Ba on Hf's site next to interstitial Cu in monoclinic HfO2 in P21/c (charge +1, spin 1, about C1 symmetry, nucleus: O with 1 Cu at 1.93 Å and 3 Hf at 2.12 to 2.19 Å, 1.93 Å from the atom with the most spin) was studied in r2SCAN on HSE06 geometries (remark: in a test radical the isotropic part was over 25% off the all-electron value), where its isotropic ¹⁷O hyperfine coupling a equals -19.5 MHz and its axial ¹⁷O hyperfine coupling b (A∥ = a + 2b) equals -9.95 MHz.
A surface Zn atom (bonded to 2 O and 2 F, and to F of the adsorbate; 2.7 Å below the adsorbate-free surface's top heavy atom) beside reacted ClF3 (split into ClF2 (on O and Zn) and F (on Zn)) on fluorinated wurtzite ZnO(10-10) slab, 11.9 F per nm² (0.75 nm⁻² coverage) was studied in r2SCAN+rVV10 (remark: the surface is metastable, as it has a lower form; other products may be lower), where its shortest bond length Zn-O equals 1.94 Å, its longest bond length Zn-O equals 2.07 Å, its bond length Zn-F equals 1.95 Å and its bond length Zn-F (to the adsorbate) equals 2.11 Å.
Pt diffusion along the coincidence interface of Rh(111) with Al-terminated α-Al2O3(0001) (matched at 3:1 surface cells, rotated by 30°, Al2O3 strained by -2.2% and -2.2%) was studied in RPBE (remark: the same calculation in r2SCAN missed its lab check; an idealized interface; the cell's two interfaces act on each other across the thin layer), where its migration barrier of the pair of substitutional Pt and a vacancy on Rh sites (along [-101]) equals 1.48 eV and its migration barrier of the pair of substitutional Pt and a vacancy on Rh sites (along [1-21]) equals 1.48 eV.
an antiparallel bilayer of Bi2SeTe2 in AbCaB BaCbA stacking (sites lettered from the bottom, anions in capitals) was studied in HSE06-D3(BJ) on r2SCAN+rVV10 geometries (remark: not checked against measurements; sensitive to the layer spacing, which this method didn't relax), where its energy relative to AbCaB CbAcB stacking equals 212.32 meV per unit cell.
the reaction Ru(Me-amd)2(CO)* → Ru(Me-amd)2* + CO* on Al/Ru-terminated RuAl(110) (Me-amd: N,N'-dimethylacetamidinate) was studied in optB88-vdW//rev-vdW-DF2 (remark: this method puts whole depositions too far uphill), where its reaction energy (each species adsorbed separately) equals -0.73 eV.
Within HSE, the (P_Ge–Sb_Ge) defect complex in diamond-cubic germanium in Fd-3m (overall spin moment 0 μB when the defect charge is +2, 1 μB when it is +1) (remark: one charge is never the lowest (negative U); the pair isn't bound at some charges; such energies were too low in their lab check) is found to have a vertical photoionization energy (electron release from charge +1) of 0.57 eV and a vertical emission energy if radiative (hole capture at charge +1) of 0.22 eV.
Within ωB97M-V/C-PCM//B3LYP-D4, the aqueous cleavage of the Ge-Ge bond of Ge(OH)2-Ge on an edge of a ten-atom cage cut from germanium and capped with H, as on a (100) face (a cluster model of germanium) by OH⁻ (3 further explicit waters, etchant at 1 mol/L, associative path) (remark: this method missed its lab check; ωB97M-V's barriers for Ge and SiGe are far above those from measured etch rates) is found to have a Gibbs energy barrier at 25 °C (largest rise from the reactants or any minimum reached first) of 65.8 kJ/mol and a log10 of the Eyring rate per bond in s⁻¹ (25 °C, 1 mol/L of etchant) of 1.3.
Within HSE, the (Na_Mg–V_Mg) defect complex in rock salt magnesium monoxide (charge +1, spin 2, about C2v symmetry, nucleus: O with 6 Mg at 2.07 to 2.14 Å, 5.01 Å from the atom with the most spin, mean of 4 alike) is found to have an isotropic ¹⁷O hyperfine coupling a of -0.55 MHz, an axial ¹⁷O hyperfine coupling b (A∥ = a + 2b) of -1.40 MHz, a quadrupole coupling eQVzz/h of ¹⁷O of -0.73 MHz, a field-gradient asymmetry η of 0.56, a net spin on the atom (in its Voronoi cell) of 0.030 electrons and a net s spin on the atom (in its PAW sphere) of 0.001 electrons.